First-principles data

Task: estimate the DFT (r2SCAN) result for V-doped ZnO (P63mc, 6.25% of Zn sites substituted, 2.6×10²¹ cm⁻³) (neutral dopants in a periodic supercell, undoped r2SCAN lattice parameters, without SOC) (remark: the same calculation in HSE06 missed its lab check).
Answer: calculated change in the gap between the host-like VBM and CBM on doping 0.031 eV

Q: What does ωB97M-V/SMD//B3LYP-D4 give for the intermediate that forms as HCl cleaves the Al–As bond of an aqueous Al(OH)₂(H₂O)-AsH₂ cluster representing AlAs (3 further explicit waters, etchant at 1 mol/L, its parts already together, direct path with no adduct; at this point: with the bond whole and no new group other than water on the metal)?
A: The Wiberg index of the scissile Al–As bond to the leaving group is 0.37, the partial charge on the central Al from IAO population analysis is 1.44 e and the leaving As atom charge (IAO) is 0.26 e.

Task: estimate the DD-RSH-CAM result for interstitial Pd in BN (F-43m).
Answer: shortest Pd–N bond length, q = +3 1.89 Å, shortest Pd–B bond length, q = +2 1.89 Å, shortest Pd–B bond length, q = 0 1.87 Å and shortest Pd–B bond length, q = -2 1.74 Å

Q: What does ωB97X-D3(BJ) give for the transition state of the gas-phase ligand exchange Co(acac)2 + SiH(CH3)3 → CoH(acac) + Si(CH3)3(OC(CH3)(CHC(CH3)(O))) (quartet path; acac: acetylacetonate)?
A: The breaking cobalt–oxygen bond distance is 2.04 Å, the Mayer bond order of the scissile cobalt–oxygen bond is 0.56, the breaking silicon–hydrogen bond distance is 1.68 Å, the Mayer bond order of the scissile silicon–hydrogen bond is 0.53, the length of the forming Co–H bond is 1.68 Å and the Mayer bond order (MBO) of the Co–H bond being formed is 0.45.